Calculated properties

transition-state theory on PBEsol with r2SCAN+rVV10's prefactor gives a single Ir adatom at an A step (with a square microfacet), with Sn in every second site of its edge, of Ir(111) (remark: the same calculation in r2SCAN+rVV10 missed its lab check on barriers; the adatom is metastable, as it's lower once it enters or rearranges the surface; the added element's arrangement is assumed) a terrace diffusion hop rate per path at 25 °C of 740000 s⁻¹, a terrace diffusion hop rate per path at 100 °C of 1.5e+07 s⁻¹, a terrace diffusion hop rate per path at 250 °C of 4.6e+08 s⁻¹ and a terrace diffusion hop rate per path at 400 °C of 3.1e+09 s⁻¹.